Calculated properties

* B-decorated (10-11)[1-210] symmetric tilt grain boundary in hcp Ru, interstitial, 1.52 solute atoms/nm²: LAK + Landauer transport (remark: the same calculation in r2SCAN missed its lab check on pure metals' clean boundaries; may not be converged) specific resistance added to the clean boundary's 0.105 fΩ m², specific resistance 0.393 fΩ m², mean electron reflection probability 39.0 %, Landauer conductance per area 0.9932 ×10¹⁵ S/m²
* Ni at the Σ5 (210)[001] symmetric tilt grain boundary in fcc Cu, substituting for Cu, 1.17 solute atoms per nm²: LAK + Landauer transport (remark: the same calculation in r2SCAN missed its lab check on pure metals' clean boundaries; the solute hardly binds there; the solute's site lies off the boundary plane; may not be converged) specific resistance added to the clean boundary's 0.016 fΩ m², specific resistance 0.162 fΩ m², mean electron reflection probability 15.7 %, Landauer conductance per area 0.9724 ×10¹⁵ S/m²
* B-doped Σ5 (210)[001] symmetric tilt grain boundary in fcc Rh, interstitial, 6.19 solute atoms/nm²: r2SCAN + Landauer transport (remark: this method missed its lab check on pure metals' clean boundaries; the solute changed the boundary's structure; may not be converged) specific resistance added to the clean boundary's 0.071 fΩ m², specific resistance 0.380 fΩ m², mean electron reflection probability 47.3 %, Landauer conductance per area 1.243 ×10¹⁵ S/m²
* Mo substituting for Ni at the Σ5 (310)[001] symmetric tilt grain boundary in CsCl-type NiAl, 3.86 solute atoms per nm²: PBEsol + Landauer transport (remark: the same calculation in r2SCAN missed its lab check on pure metals' clean boundaries; may not be converged) specific resistance added to the clean boundary's 0.24 fΩ m², specific resistance 0.796 fΩ m², mean electron reflection probability 44.5 %, Landauer conductance per area 0.5588 ×10¹⁵ S/m²
* Mg in the core of the Σ5 (001) CSL twist boundary in bcc Mo, substitutional at Mo site, 2.01 solute atoms/nm²: r2SCAN + Landauer transport (remark: this method missed its lab check on pure metals' clean boundaries; may not be converged) specific resistance added to the clean boundary's 0.020 fΩ m², specific resistance 1.14 fΩ m², mean electron reflection probability 58.5 %, Landauer conductance per area 0.5130 ×10¹⁵ S/m²
* Cu_Ru substitution at the Σ3 (112)[1-10] STGB in CsCl-type RuAl, number of solute atoms per unit GB area = 4.59 nm⁻²: PBEsol + Landauer transport (remark: the same calculation in r2SCAN missed its lab check on pure metals' clean boundaries; the solute changed the boundary's structure; may not be converged) specific resistance added to the clean boundary's 0.763 fΩ m², specific resistance 1.39 fΩ m², mean electron reflection probability 65.4 %, Landauer conductance per area 0.4725 ×10¹⁵ S/m²
* silicon at a coherent Σ3 (111)[1-10] twin boundary in face-centered cubic iridium, substitutional at Ir site, 1.3 solute atoms/nm²: PBEsol + Landauer transport (remark: the same calculation in r2SCAN missed its lab check on pure metals' clean boundaries; may not be converged) specific resistance added to the clean boundary's 0.106 fΩ m², specific resistance 0.202 fΩ m², mean electron reflection probability 27.9 %, Landauer conductance per area 1.380 ×10¹⁵ S/m²